Calculated properties

Crystal	Space group	Case	Theory	Remark	Result
wurtzite AlN	P63mc	vacancy of Al next to interstitial H, charge 0, spin 1, about Cs symmetry, nucleus: N with 3 Al at 1.87 to 1.89 Å, with the most spin, mean of 2 alike	r2SCAN on HSE06 geometries	-	quadrupole coupling eQVzz/h of ¹⁴N 4.84 MHz; net spin on the atom (in its Voronoi cell) 0.716 electrons
F/InP(110) with 1.4 F atoms nm⁻² adsorbed on the originally clean surface	-	reaction F(g) → F(surface), periodic surface cell, 1.47 nm² in area	rev-vdW-DF2//r2SCAN+rVV10	r2SCAN+rVV10 missed its lab check on metals	mean reaction energy (from zero up to this coverage) -4.17 eV
clean Ru(0001) surface	-	reaction SiH3(NiPr2) → SiH2(NiPr2)* + H* (SiH3(NiPr2) = (diisopropylamino)silane) at a full inhibitor layer of butanethiol (bound by BuSH → C4H9S* + ½ H2; 5.7 per nm²), 1.57 nm² of surface per supercell	rev-vdW-DF2//r2SCAN+rVV10	not checked against measurements; from a constrained structure, not a true saddle	transition-state energy (relative to the separated reactants) 4.87 eV; activation barrier (from the adsorbed state) 5.20 eV
selenium at the Σ9 (221)[1-10] symmetric tilt grain boundary in fcc copper	-	preferred segregation site, areal solute density 1/0.77 nm⁻²	r2SCAN meta-GGA	-	shortest Se-Cu distance from the solute 2.42 Å; Bader charge of the Se solute -0.58 e; Voronoi volume of the Se solute 12.8 Å³
AlN in the flat-layer P6_3/mmc-type hexagonal structure (planarity imposed), with Mg on 16.7% and Ta on 8.33% of cation sites	-	relaxed lattice parameters and positions (zero stress), one Al36Mg8Ta4N48 SQS, no configurational averaging	DFT (PBEsol)	not checked against measurements	lattice constant a 3.379 Å; lattice constant c 4.190 Å
amorphous In2O3	-	O atom (bonded to 3 In; 3.48 Å from the defect) at interstitial H (charge -1; as a hydroxyl; nearest metals In at 2.7 Å, In at 2.7 Å, In at 2.8 Å, In at 3.0 Å and In at 3.1 Å)	HSE06 on r2SCAN geometries	such values missed their lab check; a learned potential made the glass; it may ionize in a larger cell; metals trap two of the electrons, and in HSE06 such forms are almost never as stable as charge +1	quadrupole coupling C_Q of ¹⁷O 4.90 MHz
amorphous Si3N4 with 4.3 NH2 and 4.3 NH per nm²	-	reaction N-H* + Hf(NMe2)4 → N-Hf(NMe2)3* + HNMe2 (Hf(NMe2)4 = tetrakis(dimethylamido)hafnium) at a full inhibitor layer of methanesulfonic acid (bound by MeSO3H + NH2* → CH3SO3* + NH3; 3.4 per nm²), less one molecule per cell,, 1.16 nm² cell, gas at 10 Pa	transition-state theory on optB88-vdW//r2SCAN+rVV10	not checked against measurements; its edge-sharing tetrahedra may be unusually reactive; one patch of a glass that a learned potential made; the slab has a lower form; with estimated vibrations	Arrhenius activation energy of the reaction from the adsorbed state (250 °C) 1.39 eV; log10 of the rate constant of the reaction from the adsorbed state in s⁻¹ (250 °C) -0.3; log10 of the reverse rate constant in s⁻¹ (250 °C) 9.2; log10 of the reaction probability per collision (250 °C) -14.2
clean (110) surface of molybdenum in comparison with amorphous SiO2 bearing 4.1 OH per square nanometer	-	initial uptake of MoO2Cl2 after the inhibitor butanoic acid (100 Pa; a full layer wherever it stays), P_prec = 10 Pa	transition-state theory on rev-vdW-DF2//r2SCAN+rVV10 (no better than guessing on published processes)	this method missed its lab check on sticking probabilities; first steps on ideal surfaces, not a film's selectivity; one patch of a glass that a learned potential made; the slab has a lower form; this approach missed its lab check on selectivity; uptake on SiO2 is rough	log10 of the uptake rate on Mo(110) over that on SiO2 (250 °C) 10.1
clean Si(001)-(2×1) surface	-	band of the Si-H stretch of SiH bonded to three Si (one mode per cell) at the reacting site after the step PH3(g) → PH2* + H* (at the two atoms of one dimer (bare Si and bare Si)), computational cell 2.4 nm² in area	rev-vdW-DF2	the product may have lower forms	mean length of the stretching bonds 1.504 Å
low-density a-InGaZnO4 model with ρ = 5.53 g·cm⁻³	-	O atom (bonded to 2 In and 1 Zn at 1.96 to 2.06 Å), defect-free quenched configuration #6	r2SCAN meta-GGA	such values missed their lab check; a learned potential made the glass	quadrupole coupling C_Q of ¹⁷O 5.38 MHz; field-gradient asymmetry η 0.46
wurtzite AlN with Ge on 18.8% of the cation sites and compensating vacancies on 6.25% of the cation sites	-	stress-free, one quasi-random Al36Ge9N48 cell, single domain	HSE06 hybrid DFT	not checked against measurements	elastic constant C11 357 GPa; elastic constant C12 122 GPa; elastic constant C13 96 GPa; elastic constant C33 337 GPa; elastic constant C44 107 GPa
cubic TaC	-	V_Ta center	DFT (PBEsol)	not checked against measurements	isotropic principal value of the elastic dipole (positive if it expands the crystal) -5.9 eV
porous organosilicate glass (SiCOH) with two methyl groups to three Si (modelled as Si27C18O45H54)	-	reaction Si-O + HF → Si-F + H-O of one molecule with one Si-O bond, lowest found in a search over such bonds	PBE0-D3(BJ) on r2SCAN+rVV10 geometries	barely checked against measurements; the glass is a bond-switching model; probably about 0.2 eV too low, to judge by coupled cluster on molecules	transition-state energy (relative to the free gas and the empty glass) 0.80 eV
Cu2O	Pn-3m, #224	Zn_Cu center	r2SCAN meta-GGA	this charge state isn't settled	Bader charge of the Zn atom (defect charge -1) 0.60 e
GaN	P6_3mc, #186	WZ structure, constant hydrostatic P = 8 GPa, (0001)[1-100] shear loading, other σ_ij relaxed, stress and strain referenced to the unsheared crystal at P	r2SCAN meta-GGA	-	strain normal to the plane (at 21% shear strain) 0.5 %; strain normal to the plane (at 24.5% shear strain) 0.5 %; strain normal to the plane (at 28% shear strain) 0.6 %; strain normal to the plane (at 31.5% shear strain) 0.6 %; strain normal to the plane (at 35% shear strain) 0.6 %
the reaction SiH2N(CH3)2* → N(CH3)2* + SiH2* on Ni-terminated δ-Ni2Si(100) (axes b < a < c)	-	-	rev-vdW-DF2	-	N-Si distance in the transition state (breaking bond) 2.79 Å; magnitude of the transition state's imaginary frequency (rigid slab) 122 cm-1; net Bader charge on the adsorbate in the transition state -0.32 e; zero-point correction to the forward barrier -0.03 eV